Calculated properties

ordered CdS$_{0.5}$Se$_{0.5}$ (space group No. 186) was studied in PBE, where its min. optical phonon freq. at Γ (imag. as negative) equals 25.97 1/cm.
Within PBEsol, ordered Sn$_{0.5}$Ge$_{0.5}$O$_{2}$ (space group No. 88) is found to have a min. optical phonon freq. at Γ (imag. as negative) of 111.8 1/cm.